Computed values

crystal; symmetry; method; result
monoclinic Al₈Pd₂Sr; C2/m; r2SCAN; "Bader partial charge averaged over Sr sites 1.28 e; Bader partial charge averaged over Pd sites -3.24 e; Bader partial charge averaged over Al sites 0.65 e"
orthorhombic PuInO₄; Cmmm; r2SCAN; average volume per atom 13.7 Å3/atom
hexagonal Am₃GaMnS₇; P6₃; r2SCAN; average volume per atom 21.9 Å3/atom
hexagonal Pd₃Ti₃GeSi₂; P-62m; r2SCAN; resistivity–mean free path product along the worst axis 46.3 ×10⁻¹⁶ Ω m²
BaPt4B; P6/mmm; r2SCAN; density of states at the Fermi level 0.38 per eV per atom
CoGa4Al; I4/mcm; r2SCAN; "Co 3d projected DOS at the Fermi level (states/eV per Co atom) 0.56; Ga 4s projected DOS at the Fermi level (states/eV per Ga atom) 0.072; Ga 4p projected DOS at the Fermi level (states/eV per Ga atom) 0.29; Al 3p projected DOS at the Fermi level (states/eV per Al atom) 0.12"
Ba3Mn2TiO9; P63/mmc; r2SCAN+U; "bulk modulus divided by modulus of rigidity 1.61; P-wave velocity V_P 6.63 km/s; shear wave velocity 3.87 km/s; average sound speed v_avg 4.29 km/s; θ_Debye 547 K; minimum phonon thermal conductivity 1.5 W/(m K)"
triclinic K₂B₄O₅(OH)₄·H₂O; P-1; r2SCAN; "single-crystal elastic constant C11 59.9 GPa; single-crystal elastic constant C12 22.9 GPa; single-crystal elastic constant C13 24.8 GPa; single-crystal elastic constant C22 56.0 GPa; single-crystal elastic constant C23 19.5 GPa; single-crystal elastic constant C33 56.3 GPa"
Bi3AsS6; Cmc21; r2SCAN+rVV10; VB1–VB2 splitting 0.08 eV
tetragonal ZnAgHf; P4/nmm; r2SCAN; "optical absorption per unit volume of a small spherical particle in water between 400 and 700 nm 14 μm²/μm³; optical absorption per unit volume of a small spherical particle in water between 700 and 1350 nm 4.5 μm²/μm³"
trigonal CrAlAsO₆; P-31c; r2SCAN+U; average volume per atom 9.1 Å3/atom
tetragonal In₂Ba₄Se₂S₅; P4/mbm; r2SCAN+rVV10; "energy above the hull (EAH) 0.0 meV atom⁻¹; atomization energy per atom 4.55 eV atom⁻¹; mass per unit volume 4.92 g/cm³"